PBE0-D3(BJ)//ωB97X-D3(BJ) predicts that the gas-phase ion-pair formation e⁻ + GeCl2(NH3) → GeCl2⁻ + NH3⁺ + e⁻ (remark: not checked against measurements) has a thermodynamic energy threshold E_thr at 0 K of 9.42 eV. ωB97M-V//ωB97X-D3(BJ) gives gaseous Hf(OH)3 (name: trihydroxohafnium) a cation relaxation energy (E_relaxed − E_neutral geometry) of -0.25 eV and an energy of the relaxed anion relative to the anion at the neutral geometry of -0.15 eV. transition-state theory on rev-vdW-DF2//r²SCAN+rVV10 predicts that the reaction [C2H6N]* + Ru(PhEt)(Et-chd) → [C2H6N]Ru(PhEt)* + Et-chd (Ru(PhEt)(Et-chd) = (1-ethyl-1,4-cyclohexadiene)(ethylbenzene)ruthenium) at a full inhibitor layer of bis(dimethylamino)dimethylsilane (bound by SiMe2(NMe2)2 → SiC4H12N* + C2H6N*; 1.1 per nm²) on clean TiN (100) facet (1.78 nm² supercell, gas pressure 10 Pa) (remark: not checked against measurements; a spectator ligand has slipped on or left its metal; from a constrained structure, not a true saddle; its electronic state is in doubt; with estimated vibrations) has a common logarithm of the net per-site reaction rate in s⁻¹ at 150 °C, competition from other reactions ignored of -31.2, a common logarithm of the net per-site reaction rate in s⁻¹ at 250 °C, competition from other reactions ignored of -25.5 and a common logarithm of the net per-site reaction rate in s⁻¹ at 350 °C, competition from other reactions ignored of -21.6. PBEsol ΔSCF on r²SCAN+rVV10 geometries gives a C atom (in a molecule with no bond to the surface; bonded to 3 H and C; 1.4 Å below the adsorbate-free surface's top heavy atom) of intact adsorbed acetylacetone (enol) on α-cristobalite SiO2(101) with 2.4 OSiMe3 and 2.4 OH per nm² (coverage 0.61 per nm²) (remark: not checked against measurements; one of several forms of this termination; at best metastable, as a reacted form is lower) a C 1s binding energy shift relative to C bonded to 3 H and C in gas-phase Hacac (1.50 Å from its heavy neighbor) of -1.22 eV.